DFT results

With DFT (PBE), we obtain for the (010) surface of InGaAlP3 (Cm) (6.0 Å film) an E_vac − E_CBM of 4.79 eV. With DFT (r2SCAN), we obtain for the (010) surface of InAlN2 (Pna21) (13.3 Å film) an IP of 5.77 eV.